Q: What does r2SCAN give for ordered Ta$_{0.6}$Nb$_{0.4}$ in I4/mmm?
A: The resistivity at 300 K is 18.1 μΩ cm.

Task: estimate the HSE06 result for ZrNbAlC in P6$_3$mc.
Answer: formation energy -0.74 eV/atom